First-principles data

PET-OMat-S (machine-learned potential) predicts that In5Sb4Bi in #44 has a volume of 37.2 A^3/atom.